{"formula": "CHCH2CHC adsorbed on Ru(0001)", "xc": "rev-vdW-DF2", "remark": "this method missed its lab check", "formation energy (against CH4(g) and H2(g)) [eV]": 3.01}